At the PBEsol+DMFT level, trigonal VTi2Si2C5 (P3m1) (keeping the NbTi2Si2C5 lattice) shows a largest screened d-shell local moment in the paramagnetic phase of 0.429 μB, an instantaneous d-shell moment (maximum over sites) of 1.724 μB and a mass enhancement m*/m of 1.235. At the PBEsol+DMFT level, trigonal HfVS2Se2 (P-3m1) shows a largest screened d-shell local moment in the paramagnetic phase of 0.881 μB, an instantaneous d-shell moment (maximum over sites) of 1.979 μB and a mass enhancement m*/m of 1.872. According to PBEsol+DMFT, Mn2AlB2 MAB phase (Cmmm) has a largest screened d-shell local moment in the paramagnetic phase of 0.444 μB, an instantaneous d-shell moment (maximum over sites) of 1.857 μB and a mass enhancement m*/m of 1.598. According to PBEsol+DMFT, orthorhombic Mn2Mo2Cr3Ru (Pmmm) (under an applied pressure of 6 GPa) has a largest screened d-shell local moment in the paramagnetic phase of 2.684 μB and an instantaneous d-shell moment (maximum over sites) of 3.096 μB.